Simulation summary

At the hybrid DFT (HSE06) level, Zr₆N₆TeS₂ [P3̄1m] shows a calculated band-gap energy of 1.09 eV.